Simulation summary

Formula, Space group, System, Method, Result
tetragonal Co5Fe4, #139, -, DFT (r2SCAN), lattice constant a 8.506 Å; lattice constant c 2.829 Å
monoclinic W3SeS4Te, #8, -, r²SCAN+D3(BJ), hole mass (harmonic mean over directions) 0.808 m_e; energy of mixing from W3Se5Te and W3S5Te in the Cm structure -5.288 meV/atom
InClBr2, P1, "Te substituting for Cl (site 2 of 2), 1 in 8", r²SCAN+D3(BJ), substitution energy 2.5 eV
tetragonal InHfSc2, #123, -, DFT (PBEsol), volume 22 Å³/atom